DFT results

1. tetragonal Na₂NbO₆Ta in P4/mmm, No. 123: revTPSS (remark: doubtful) directional harmonic mean hole mass ⟨1/m_h*⟩⁻¹ 1.652 m_0
2. trigonal GaInN₂ in P3m1, No. 156, [11̄00] axis strained uniaxially by -3%: MACE-MPA-0 (machine-learned potential) frequency of the lowest Γ-point optical mode (negative values denote imaginary frequencies) 99.91 cm^-1
3. monoclinic Ga₃N₄Y in C2/m, No. 12, in the YSc₃N₄ lattice: PBE average nearest-neighbor distance 2.035 Å, average Ga-site bond length (6 nearest neighbors) 2.291 Å
4. Cu3Au-type Ni₃Pt, +0.75% equibiaxial strain in (001): PBE V/N 12 Å³ per atom
5. V-phase Nb₄Ni₄Si₇: PBE magnetic moment 0.0 μB per atom
6. hexagonal Al₆EuLaRu₄ in P6/mmm, No. 191: MACE-MPA-0 (machine-learned potential) polycrystalline shear modulus in the Voigt-Reuss-Hill approximation 41.31 GPa, VRH Young's modulus 110.3 GPa, C11 139.6 GPa, C12 79.12 GPa, C13 102.4 GPa, C33 176.1 GPa
7. monoclinic NbP₂Ta in C2, No. 5, -1% equibiaxial strain in (010): PBE a-axis lattice constant 4.680 Å, lattice parameter b 11.52 Å, c 7.396 Å, ρ 8.841 g cm⁻³, average nearest-neighbor distance 2.529 Å, shortest center-to-vertex distance in the Nb coordination polyhedron 2.528 Å
8. TiIrO4 in Cmmm: r2SCAN electronic DOS in a window of about ±0.2 eV centered on the Fermi energy 0.368 states/eV per atom
9. orthorhombic AuCuInZr₂ in Cmmm, No. 65: AM05 electronic DOS in a window of about ±0.2 eV centered on the Fermi energy 0.646 states/eV per atom
10. BiSbSe2Te in R3m: PBE+D3(BJ) polycrystalline shear modulus in the Voigt-Reuss-Hill approximation 25.36 GPa, VRH Young's modulus 62.95 GPa, C11 86.89 GPa, C12 22.18 GPa, C13 26.80 GPa, C33 49.57 GPa
11. triclinic GeS₃SeSn in P1, No. 1: HSE06@PBE theoretical energy band gap 2.9 eV
12. trigonal Al₂C₄Mo₃Ti₃ in P3m1, No. 156: PBEsol electronic DOS in a window of about ±0.4 eV centered on the Fermi energy 0.419 states/eV per atom